Computed values

1. Si(001)-(2×1):H surface, band of the Ge-H stretch of GeH bonded to three Si (one mode per cell) at the reacting site after the step H* + H* → H2(g) (with one atom from each of two neighbouring top atoms that aren't dimerised (SiH-H and GeH-H); each site atom also has an outer H), 2.4 nm² cell: DFT (PBEsol) (remark: not checked against measurements; the product may have lower forms; rough, from few k-points) infrared intensity (per cell, summed over both in-plane directions) 40 km/mol
2. a-SiO₂ surface at a coverage of 4.1 OH/nm², band of the bend of OH bonded to Si (the 2nd highest in wavenumber of 3 such; one mode per cell) at the reacting site after the step O-H* + SiMe2(NMe2)2 → O-SiMe(NMe2)2* + CH4, 1.5 nm² cell: r2SCAN+rVV10 (remark: not checked against measurements; one small patch, and a learned potential made the glass; the product may have lower forms) infrared intensity (per cell, field normal to the surface) 4.0 km/mol